Calculated properties

crystal  space group  functional  result
fergusonite LuNbO4  C2/c  r2SCAN with spin–orbit coupling  valence spin splitting 0.00 meV; valence spin splitting coefficient α 0.00 eV Å; conduction spin splitting 0.00 meV; conduction spin splitting coefficient α 0.00 eV Å
C6H15BaO13P3  P-1  r2SCAN with spin–orbit coupling  valence spin splitting 0.00 meV; valence spin splitting coefficient α 0.00 eV Å; conduction spin splitting 0.00 meV; conduction spin splitting coefficient α 0.00 eV Å
C12H8F2N2O2  P-1  r2SCAN with spin–orbit coupling  valence spin splitting 0.00 meV; valence spin splitting coefficient α 0.00 eV Å; conduction spin splitting 0.00 meV; conduction spin splitting coefficient α 0.00 eV Å
zirconium(IV) sulfide  P63mc  r2SCAN with spin–orbit coupling  valence spin splitting 1 meV; conduction spin splitting 0.00 meV
KNaSe5  Cm  r2SCAN with spin–orbit coupling  valence spin splitting 0.00 meV; valence spin splitting coefficient α 0.07 eV Å; conduction spin splitting 21 meV
AuSeO4  P-1  r2SCAN with spin–orbit coupling  valence spin splitting 0.00 meV; valence spin splitting coefficient α 0.00 eV Å; conduction spin splitting 0.00 meV; conduction spin splitting coefficient α 0.00 eV Å
Fr3NaCl4  Amm2  r2SCAN with spin–orbit coupling  valence spin splitting 27 meV; valence spin splitting coefficient α 0.11 eV Å; conduction spin splitting 0.00 meV; conduction spin splitting coefficient α 0.06 eV Å
Ag3AuF6  P21/c  r2SCAN with spin–orbit coupling  valence spin splitting 0.00 meV; valence spin splitting coefficient α 0.00 eV Å; conduction spin splitting 0.00 meV; conduction spin splitting coefficient α 0.00 eV Å
In2AlN3  Cmc21  r2SCAN with spin–orbit coupling  valence spin splitting 0.00 meV; conduction spin splitting 0.00 meV
Cu2CdSnSe2S2  C2  r2SCAN with spin–orbit coupling  valence spin splitting 12 meV; valence spin splitting coefficient α 0.52 eV Å; conduction spin splitting 9 meV; conduction spin splitting coefficient α 0.94 eV Å
BaCaTe2  P63/mmc  r2SCAN with spin–orbit coupling  valence spin splitting 0.00 meV; valence spin splitting coefficient α 0.00 eV Å; conduction spin splitting 0.00 meV; conduction spin splitting coefficient α 0.00 eV Å
Rb(NH3)2F  C2/c  r2SCAN with spin–orbit coupling  valence spin splitting 0.00 meV; valence spin splitting coefficient α 0.00 eV Å; conduction spin splitting 0.00 meV; conduction spin splitting coefficient α 0.00 eV Å
silver aluminum oxide  R3m  r2SCAN with spin–orbit coupling  valence spin splitting 38 meV; valence spin splitting coefficient α 0.22 eV Å; conduction spin splitting 0.00 meV
LiTiF5  Immm  r2SCAN with spin–orbit coupling  valence spin splitting 0.00 meV; valence spin splitting coefficient α 0.00 eV Å; conduction spin splitting 0.00 meV; conduction spin splitting coefficient α 0.00 eV Å
geikielite (magnesium metatitanate)  R-3  r2SCAN with spin–orbit coupling  valence spin splitting 0.00 meV; valence spin splitting coefficient α 0.00 eV Å; conduction spin splitting 0.00 meV; conduction spin splitting coefficient α 0.00 eV Å
Ag3Ga(PO4)2  C2/m  r2SCAN with spin–orbit coupling  valence spin splitting 0.00 meV; valence spin splitting coefficient α 0.00 eV Å; conduction spin splitting 0.00 meV; conduction spin splitting coefficient α 0.00 eV Å